Computed values

With r2SCAN-D4/SMD//B3LYP-D4, we obtain for the aqueous cleavage of the Si-C bond of Si(OH)3-C2H5 (a cluster model of a low-k film, as made or after a plasma) by water (3 additional explicit water molecules, pure water, direct pathway without an adduct, not the lowest path found) (remark: this method missed its lab check) a free energy of activation ΔG_act (25 °C, max. rise from reactants or any prior minimum) of 184.4 kJ/mol. With ωB97M-V/SMD//B3LYP-D4, we obtain for the aqueous cleavage of the Si-Si bond of SiH2(OH)-SiH2CH3 (a cluster model of carbon-doped silicon) by HF2⁻ (associative pathway, 3 additional explicit waters, etchant concentration 1 mol/L) (remark: this method missed its lab check) a free energy of activation ΔG_act (25 °C, max. rise from reactants or any prior minimum) of 89.5 kJ/mol, a log10 k (Eyring, per bond, k in s⁻¹, 25 °C, 1 M etchant) of -2.9 and an Eyring log(k2/M⁻¹ s⁻¹) per bond at 25 °C and infinite dilution of -2.9. With r2SCAN-D4/SMD//B3LYP-D4, we obtain for the aqueous cleavage of the Si-O bond of Si(OH)2F-OSi(OH)3 (a cluster model of SiO2) by HF with H3PO4 (3 further explicit waters, etchant at 1 mol/L, its parts already together, associative path) (remark: this method missed its lab check) a free energy of activation ΔG_act (25 °C, max. rise from reactants or any prior minimum) of 31.8 kJ/mol and a lg(k/s⁻¹) per bond from Eyring theory at 25 °C and c(preassociated etchant) = 1 mol/L of 7.2. Calculations on the aqueous oxidation of the Si-Si bond of Si(OSiH3)(SiH3)(OH)-SiH3 (a cluster model of silicon with oxygen) by peracetic acid (concerted oxidation pathway, an alternative to the lowest one located, 3 additional explicit waters, etchant concentration 1 mol/L) with ωB97M-V/C-PCM//B3LYP-D4 (remark: this method missed its lab check) yield a free energy of activation ΔG_act (25 °C, max. rise from reactants or any prior minimum) of 99.8 kJ/mol.